First-principles data

At the r2SCAN+rVV10 level, Ge4S2SeTe (Cc) shows an a of 7.584 Å, a lattice constant b of 21.93 Å and a unit-cell parameter c of 5.942 Å.
At the MS0 level, a (0001) slab of Au4Y2Mg3 (P-3m1) (9.5 Å film) shows a DOS near EF (about ±0.2 eV) of 0.530 states/eV per atom.
According to r2SCAN+SOC, a (101) slab of Al3ZnRu2 (P4/mmm) (11.7 Å film) has an E_surf of 2.4 J/m2.
At the LDA level, Ge substituting for B in Mg3BN3 (P63/mmc) (25% Ge) (remark: doubtful: the moment doesn't fit the electron count, so bands are partly filled on this k-mesh) shows a total spin moment ms of the cell of 0.752 μB and a maximum spin magnetic moment on a single atom of 0.139 μB.
At the N12 level, Rh substituting for Ge in stannite Cu2CdGeSe4 (I-42m) (1 in 4) shows a computed gap between the highest occupied and lowest unoccupied levels of 0.000 eV.
At the MACE-MPA-0 (machine-learned potential) level, ScZrRuFe (F-43m) shows a modulus of rigidity (Hill average) of 66.40 GPa, an isotropic Young's modulus in the Voigt–Reuss–Hill (VRH) scheme of 174.0 GPa, a stiffness matrix element C11 of 285.7 GPa, a stiffness matrix element C12 of 86.76 GPa, a stiffness matrix element C44 of 50.39 GPa and a ν_VRH of 0.310.
At the LDA level, the (110) surface of Sr2CaIn2As4 (C2/m) (8.1 Å film) shows an E_vac − E_CBM of 4.4 eV.
According to PBEsol, a (010) slab of Zn4CdTe5 (Cm) (6.5 Å film) has an ionization potential (IP) of 5.2 eV.
At the HSE06 level, La3Ga3Al (P-1) shows a DOS near EF (about ±0.4 eV) of 0.547 states/eV per atom.
At the PET-OMAD-S (machine-learned potential) level, a Sn_Ti center in Pd2Ti (I4/mmm) (1 in 9) shows a substitution energy E_sub of 0.2 eV.
According to OFR2, CrInBF6 (P1) (remark: doubtful: it includes the strain energy of another functional's geometry) has a formation enthalpy of -2.3 eV/atom.
At the PBEsol+SOC level, a Sb_Se center in NpOSe (P4/nmm) (1 in 8) shows a total spin moment ms of the cell of 20.95 μB, a maximum spin magnetic moment on a single atom of 2.834 μB and a max. abs. orbital moment on a single atom of 2.541 μB.
According to Stillinger-Weber (force field), Zn2Hg3Te5 (R3m) has a modulus of rigidity (Hill average) of 16.51 GPa, an isotropic Young's modulus in the Voigt–Reuss–Hill (VRH) scheme of 44.36 GPa, a stiffness matrix element C11 of 75.73 GPa, a stiffness matrix element C12 of 37.52 GPa, a stiffness matrix element C13 of 32.56 GPa and a stiffness matrix element C33 of 68.48 GPa.
At the r2SCAN-L level, Si substituting for P (next to 3 Al and 1 In) in InAl2P2Sb (P3m1) (25% Si) shows a DOS near EF (about ±0.4 eV) of 0.176 states/eV per atom.
According to r2SCAN+rVV10, a (110) slab of PbZrO4 (I4_1md) (7.4 Å film) has a computed smallest direct gap of 1.696 eV.
According to MS0, a neutral Cd vacancy (site 1 of 4) in Cd5Hg3Te8 (P-4) (32-atom cell) has a computed largest eigenvalue gap in the neighborhood of the Fermi level of 0.439 eV and a computed gap between the highest occupied and lowest unoccupied levels of 0.000 eV.
At the r2SCAN level, AgPd5Sc4 (P4/mmm) shows an a of 3.320 Å, a unit-cell parameter c of 15.82 Å, a mass per unit volume of 7.808 g/cm³, a mean nearest-neighbor separation of 2.809 Å and a shortest interatomic contact of 2.747 Å.
At the r2SCAN level, a Li_Cd center (site 5 of 5) in Zn2Cd5Se3Te4 (P1) (1 in 10) shows an a of 4.306 Å, a lattice constant b of 9.940 Å, a unit-cell parameter c of 10.87 Å, an avg. dopant–NN distance (4 neighbors) of 2.622 Å and a change in average atomic volume of -1.611 %.
According to r2SCAN, a Pd_Pt center in PtSrBa (F-43m) (1 in 8) has a substitution energy E_sub of 0.8 eV.
At the r2SCAN+D3(BJ) level, O substituting for C (next to 1 Hf and 5 Ti) in Hf2Ti3C4 (C2/m) (1 in 12) (remark: doubtful: it includes the strain energy of another functional's geometry) shows a substitution energy E_sub of -3.9 eV.
At the LDA level, Sc3CoAl3Sn2 (P-62m) (remark: doubtful: it includes the strain energy of another functional's geometry) shows a formation enthalpy of -0.6 eV/atom.
At the HSE06 level, a (11-20) slab of AlGa4PSb4 (R3m) (4.2 Å film) (remark: doubtful: it includes the strain energy of another functional's geometry) shows an E_surf of 0.4 J/m2.
At the optPBE-vdW level, the (11-20) surface of TiNbC (R3m) (4.6 Å film) (remark: doubtful: it includes the strain energy of another functional's geometry) shows an E_surf of 3.0 J/m2.
At the PET-OMat-S (machine-learned potential) level, a Cu_Ni center in NiYSi (I4_1md) (1 in 10) shows a substitution energy E_sub of 0.5 eV.